First-principles data

- Zn₂SrK₂S₄ (space group C2/m, monoclinic), (010) slab, 8.0 Å thick film: PBEsol+D3(BJ) (remark: doubtful: it includes the strain energy of another functional's geometry) γ_surf 0.9 J m-2
- Ga₈PGeAs₅Sb (space group P1, triclinic), intermediate pair: SG4 computed energy gap between occupied and unoccupied states 0.000 eV
- Al₄PtSi (space group P4/mmm, tetragonal), Ga substituting for Si, on 1 of 4 sublattice sites: GGA-PBEsol near-Fermi-level density of states (DOS, window half-width ≈ 0.4 eV) 0.288 states/eV per atom
- Cd3HgSe2Te2 (space group Pm), neutral Hg-on-Cd antisite (site 3 of 3), 32-atom cell, from the pure elements: GGA-PBEsol formation enthalpy 0.5 eV